intermetallic Ta5WMo4 (110) (P4/mmm, tetragonal), 9.0-Å-thick slab / HISS (remark: doubtful: it includes the strain energy of another functional's geometry) / specific surface energy 3.15 J/m2
intermetallic Ba4Zn2In (11-20) (R-3m, rhombohedral), 8.6-Å-thick slab / DFT-PBEsol / specific surface energy 0.45 J/m2
intermetallic Rh2Pt (001) (I4/mmm, tetragonal), 11.5-Å-thick slab / HSE12 (remark: doubtful: it includes the strain energy of another functional's geometry) / specific surface energy 3.02 J/m2
Li2MgZnN2 (R3m), (11-20) surface, 6.9 Å film / DFT-HSE06 / specific surface energy 1.22 J/m2
LaIrPtSi2 (P4/nmm), (100) surface, 6.3 Å film / N12-SX (remark: doubtful: it includes the strain energy of another functional's geometry) / specific surface energy 1.98 J/m2
Bi3Sb2Te2 (100) (C2/m, monoclinic), 14.4-Å-thick slab / DFT-PBEsol / specific surface energy 0.24 J/m2
scandium indium sulfide (Sc2InS) (R-3m, rhombohedral), (11-20) slab, 5.3-Å-thick slab / DFT-r2SCAN / specific surface energy 1.19 J/m2
rubidium uranium oxide (Rb2UO4) (I4/mmm, tetragonal), (100) slab, 10.8-Å-thick slab / optB86b-vdW (remark: doubtful: it includes the strain energy of another functional's geometry) / specific surface energy 0.72 J/m2